Calculated properties

Within DFT-r2SCAN, a neutral vacancy on the Cd sublattice (V_Cd) (next to 3 S and 1 Se) in Cd5S2Se2Te in No. 1 (supercell of 30 atoms) is found to have an average outward displacement of the defect's nearest neighbors of -0.048 Å and a maximum host-atom displacement of 0.188 Å.